DFT results

Task: estimate the DD-PBE0 on HSE06 geometries result for interstitial Ga in wurtzite GaN (space group P63mc) (charge +2, spin 1/2, about C3v symmetry, nucleus: N with 4 Ga at 1.93 to 1.95 Å, 5.85 Å from the atom with the most spin, mean of 3 alike) (remark: the sign means little, as η is near 1).
Answer: e²Qq/h (¹⁴N) 0.12 MHz

Q: What does DD-PBE0 on HSE06 geometries give for N incorporated on the O sublattice adjacent to N incorporated on the O sublattice in monoclinic hafnium oxide (charge +2, spin 1, on the O site with 3 Hf at a mean 2.08 Å and the O site with 3 Hf at a mean 2.08 Å, about C1 symmetry, nucleus: N with 1 N at 1.27 Å and 2 Hf at 2.22 to 2.26 Å, part of the defect and with the most spin) (remark: the sign means little, as η is near 1)?
A: The e²Qq/h (¹⁴N) is 0.80 MHz.

Q: What does r2SCAN on HSE06 geometries give for Al incorporated on the Si sublattice adjacent to a N vacancy in beta-silicon nitride (charge +1, spin 1/2, on the N site with 3 Si at a mean 1.73 Å, about Cs symmetry, nucleus: N with 3 Si at 1.69 to 1.76 Å, 1.69 Å from the atom with the most spin) (remark: this charge is never the stable one)?
A: The e²Qq/h (¹⁴N) is -1.95 MHz and the local spin population from Voronoi analysis is 0.063 electrons.

Task: estimate the r2SCAN on HSE06 geometries result for interstitial H adjacent to interstitial H in aluminum nitride (charge -1, spin 1/2, about C3v symmetry, nucleus: N with 4 Al at 1.88 to 1.90 Å, 2.36 Å from the atom with the most spin, mean of 3 alike) (remark: this charge is never the stable one).
Answer: e²Qq/h (¹⁴N) 0.12 MHz and local spin population from Voronoi analysis 0.046 electrons